DFT results

Task: estimate the r2SCAN result for Cu₄Ge₂Sc₃ (space group P6̄2m).
Answer: states at the Fermi level 0.47 per eV per atom

Q: What does r2SCAN give for MnRu3Ir12 (space group P4/mmm)?
A: The states at the Fermi level is 0.86 per eV per atom.

Q: What does r2SCAN give for Ca7Pd2Au2 (space group Imm2)?
A: The states at the Fermi level is 0.45 per eV per atom.

Q: What does r2SCAN give for AgAuZn₆ (space group P6̄m2)?
A: The states at the Fermi level is 0.20 per eV per atom.

Task: estimate the r2SCAN result for Al₄Ca₂SnZn₃ (space group P4̄m2).
Answer: states at the Fermi level 0.20 per eV per atom

Q: What does r2SCAN give for Mn₈Ru₃Ta (space group P3m1)?
A: The states at the Fermi level is 0.69 per eV per atom.

Task: estimate the r2SCAN result for Ag₃Mg₇ (space group C2/m).
Answer: states at the Fermi level 0.26 per eV per atom

Q: What does r2SCAN give for Ta5RhPt4 (space group P4/mmm)?
A: The states at the Fermi level is 0.59 per eV per atom.

Q: What does r2SCAN give for As₂Cu₂SiSnZr₂ (space group P4̄m2)?
A: The states at the Fermi level is 0.14 per eV per atom.

Task: estimate the r2SCAN result for CaInIrSn (space group C2/m).
Answer: states at the Fermi level 0.41 per eV per atom

Task: estimate the r2SCAN result for PdSr₂Zn₇ (space group P4̄m2).
Answer: states at the Fermi level 0.48 per eV per atom

Q: What does r2SCAN give for B₄NiZr (space group Pbam)?
A: The states at the Fermi level is 0.29 per eV per atom.

Task: estimate the r2SCAN result for TbTl (space group Pm-3m).
Answer: states at the Fermi level 0.68 per eV per atom

Task: estimate the r2SCAN result for Co₃Sc₂V (space group P6₃/mmc).
Answer: states at the Fermi level 0.80 per eV per atom

Q: What does r2SCAN give for Ta4ZnGa (space group P4/mcc)?
A: The states at the Fermi level is 0.57 per eV per atom.

Q: What does r2SCAN give for Cu₃RhY₃ (space group C2/m)?
A: The states at the Fermi level is 0.61 per eV per atom.

Q: What does r2SCAN+U+rVV10 give for Br₆MnNaRb₂ (space group Fm3̄m)?
A: The states at the Fermi level is 0.43 per eV per atom.

Task: estimate the r2SCAN result for Ni₂Rh₆V (space group C2/m).
Answer: states at the Fermi level 1.13 per eV per atom

Task: estimate the r2SCAN result for IrPt₃Sn₄ (space group P2/m).
Answer: states at the Fermi level 0.39 per eV per atom

Task: estimate the r2SCAN result for CdF₆K₃ (space group P2₁/c).
Answer: states at the Fermi level 0.96 per eV per atom

Q: What does r2SCAN give for AuSnY (space group P6₃mc)?
A: The states at the Fermi level is 0.12 per eV per atom.

Q: What does r2SCAN+rVV10 give for BaTe₆Y₄ (space group Cmcm)?
A: The states at the Fermi level is 0.36 per eV per atom.

Task: estimate the r2SCAN result for FeRu₂V₃ (space group P4/mmm).
Answer: states at the Fermi level 1.03 per eV per atom

Q: What does r2SCAN give for EuO₆PtSr₂ (space group P2₁/c)?
A: The states at the Fermi level is 0.50 per eV per atom.